DFT results

At the transition-state theory on r2SCAN+rVV10 (no better than guessing on published processes) level, the initial uptake of Hf(NO3)4 with no inhibitor on Cu(111) (bare) versus SiOCH, represented by methylated amorphous SiO2 with 2.8 Si–CH3 and 1.4 OH per nm² (10 Pa precursor partial pressure) (remark: this method missed its lab check on sticking probabilities; first steps on ideal surfaces, not a film's selectivity; one patch of a glass that a learned potential made; the slab may have a lower form; this approach missed its lab check on selectivity; uptake on Cu(111) may be too high; uptake on SiOCH may be too high) shows a log10 of the ratio of the uptake rate on Cu(111) to that on SiOCH at 150 °C of 0.5, a log10 of the ratio of the uptake rate on Cu(111) to that on SiOCH at 250 °C of 1.5 and a log10 of the ratio of the uptake rate on Cu(111) to that on SiOCH at 350 °C of 2.3.